First-principles data

the (10-10) Fe₃VTa₂ surface [P6₃/mmc] (t_film = 4.2 Å) was studied in DFT-PBEsol, where its mean nearest-neighbour (NN) spacing equals 2.463 angstrom, its slab thickness between the outermost nuclei equals 2.840 angstrom and its minimum nearest-neighbour distance equals 2.315 angstrom.

the (101) RuTa₂ surface [P4/mmm] (t_film = 12.1 Å) was studied in DFT-r2SCAN, where its mean nearest-neighbour (NN) spacing equals 2.676 angstrom, its slab thickness between the outermost nuclei equals 10.80 angstrom and its minimum nearest-neighbour distance equals 2.514 angstrom.

Within DFT-PBEsol, a (100) film of CsVS3 (about 10 Å thick (on the ordered crystal's own axes), with O for the outermost S) is found to have a mean nearest-neighbour (NN) spacing of 2.257 angstrom, a height difference Δz between the highest and lowest atoms of 7.867 angstrom and a substituent–host NN distance in the slab of 1.638 angstrom.

A (101) film of TaCu5 (about 10 Å thick ({301} on the underlying tetragonal axes), with Pt for the outermost Cu) was studied in DFT-PBEsol, where its mean nearest-neighbour (NN) spacing equals 2.513 angstrom, its height difference Δz between the highest and lowest atoms equals 10.27 angstrom and its substituent–host NN distance in the slab equals 2.550 angstrom.

the (110) Pt₂BaSb₂ surface [C2/m] (t_film = 14.3 Å) was studied in DFT-r2SCAN, where its mean nearest-neighbour (NN) spacing equals 2.776 angstrom, its slab thickness between the outermost nuclei equals 12.36 angstrom and its minimum nearest-neighbour distance equals 2.582 angstrom.

The (010) surface of Ca2PtP [Amm2] (4.3 Å film) was studied in DFT-r2SCAN, where its mean nearest-neighbour (NN) spacing equals 2.573 angstrom, its slab thickness between the outermost nuclei equals 2.820 angstrom and its minimum nearest-neighbour distance equals 2.329 angstrom.

The (110) surface of TiVAl2 [P4/mmm] (7.7 Å film) was studied in DFT-r2SCAN, where its mean nearest-neighbour (NN) spacing equals 2.662 angstrom, its slab thickness between the outermost nuclei equals 5.873 angstrom and its minimum nearest-neighbour distance equals 2.575 angstrom.

the (110) AlPt₂Hf₂Sb surface [I-42d] (t_film = 8.8 Å) was studied in DFT-r2SCAN, where its mean nearest-neighbour (NN) spacing equals 2.603 angstrom, its slab thickness between the outermost nuclei equals 7.091 angstrom and its minimum nearest-neighbour distance equals 2.526 angstrom.

the (100) V₇Si surface [I4/mmm] (t_film = 8.4 Å) was studied in DFT-r2SCAN, where its mean nearest-neighbour (NN) spacing equals 2.463 angstrom, its slab thickness between the outermost nuclei equals 6.327 angstrom and its minimum nearest-neighbour distance equals 2.410 angstrom.

Within DFT-r2SCAN, the (001) CoLaC surface [P2₁/c] (t_film = 11.1 Å) is found to have a mean nearest-neighbour (NN) spacing of 2.124 angstrom, a slab thickness between the outermost nuclei of 9.895 angstrom and a minimum nearest-neighbour distance of 1.810 angstrom.

the (001) In₅Ir₂ surface [C2/c] (t_film = 11.4 Å) was studied in DFT-r2SCAN, where its mean nearest-neighbour (NN) spacing equals 2.651 angstrom, its slab thickness between the outermost nuclei equals 11.03 angstrom and its minimum nearest-neighbour distance equals 2.517 angstrom.

The (110) surface of Mg4La2PtAg [Amm2] (3.9 Å film) was studied in DFT-r2SCAN, where its mean nearest-neighbour (NN) spacing equals 2.820 angstrom, its slab thickness between the outermost nuclei equals 2.901 angstrom and its minimum nearest-neighbour distance equals 2.741 angstrom.

A (110) slab of ZnAuPdMg (ca. 13 Å thick, outermost gold exchanged for silver) was studied in DFT-PBEsol, where its mean nearest-neighbour (NN) spacing equals 2.661 angstrom, its height difference Δz between the highest and lowest atoms equals 11.45 angstrom and its substituent–host NN distance in the slab equals 2.701 angstrom.

Within DFT-PBEsol, the (010) surface of RbO2F2 [C2/m] (4.4 Å film) is found to have a mean nearest-neighbour (NN) spacing of 1.789 angstrom, a slab thickness between the outermost nuclei of 2.059 angstrom and a minimum nearest-neighbour distance of 1.175 angstrom.

Within DFT-PBEsol, a (101) slab of Ga₁₀PdLa₂ (thickness: approx. 13 Å, indexing: ordered cell, substitution: Ge for outermost Ga) is found to have a mean nearest-neighbour (NN) spacing of 2.628 angstrom, a height difference Δz between the highest and lowest atoms of 12.55 angstrom and a substituent–host NN distance in the slab of 2.507 angstrom.

the (010) Sn₂AuPdLa surface [P2₁/m] (t_film = 9.2 Å) was studied in DFT-r2SCAN, where its mean nearest-neighbour (NN) spacing equals 2.798 angstrom, its slab thickness between the outermost nuclei equals 7.673 angstrom and its minimum nearest-neighbour distance equals 2.592 angstrom.

the (101) Sn₂Ir₂Ba surface [I4/mmm] (t_film = 4.2 Å) was studied in DFT-r2SCAN, where its mean nearest-neighbour (NN) spacing equals 2.739 angstrom, its slab thickness between the outermost nuclei equals 4.047 angstrom and its minimum nearest-neighbour distance equals 2.565 angstrom.

Within DFT-r2SCAN, the (100) ZnCu₂Au surface [I-4m2] (t_film = 5.6 Å) is found to have a mean nearest-neighbour (NN) spacing of 2.612 angstrom, a slab thickness between the outermost nuclei of 3.772 angstrom and a minimum nearest-neighbour distance of 2.583 angstrom.

Within DFT-HSE06, the (11-20) LuKO₂ surface [P6₃/mmc] (t_film = 8.4 Å) is found to have a mean nearest-neighbour (NN) spacing of 2.265 angstrom, a slab thickness between the outermost nuclei of 8.231 angstrom and a minimum nearest-neighbour distance of 2.083 angstrom.

Within DFT-r2SCAN, the (100) Ga₃ZnY₄ surface [Imm2] (t_film = 6.0 Å) is found to have a mean nearest-neighbour (NN) spacing of 2.800 angstrom, a slab thickness between the outermost nuclei of 3.978 angstrom and a minimum nearest-neighbour distance of 2.565 angstrom.

Within DFT-PBEsol, the (10-10) Sn₆CuCo surface [R-3] (t_film = 8.8 Å) is found to have a mean nearest-neighbour (NN) spacing of 2.520 angstrom, a slab thickness between the outermost nuclei of 8.329 angstrom and a minimum nearest-neighbour distance of 2.405 angstrom.

Within DFT-r2SCAN, the (001) CdAuRbS₂ surface [Pcca] (t_film = 7.0 Å) is found to have a mean nearest-neighbour (NN) spacing of 2.528 angstrom, a slab thickness between the outermost nuclei of 6.475 angstrom and a minimum nearest-neighbour distance of 2.323 angstrom.

Within DFT-PBEsol, a (10-10) film of La3CoAl3Si2 (about 12 Å thick (on the ordered crystal's own axes), with Y for the outermost La) is found to have a mean nearest-neighbour (NN) spacing of 2.675 angstrom, a height difference Δz between the highest and lowest atoms of 10.55 angstrom and a substituent–host NN distance in the slab of 2.766 angstrom.

Within DFT-PBEsol, a (10-10) slab of Pt₂Ir (t_film ≈ 12 Å, surface ∥ parent {211}_cubic, outermost Pt → Ag) is found to have a mean nearest-neighbour (NN) spacing of 2.672 angstrom, a height difference Δz between the highest and lowest atoms of 11.35 angstrom and a substituent–host NN distance in the slab of 2.805 angstrom.